rev-vdW-DF2 run on O2 on an otherwise clean Ag(111) surface, adsorbed as the whole molecule, 0.87 per square nanometre finished: shortest bond from adsorbate O to surface Ag = 2.37 Å